Computed values

Calculations on monoclinic Rb2TeS3 in P2_1/c with r²SCAN+rVV10 yield a formation energy per atom of -0.87 eV per atom.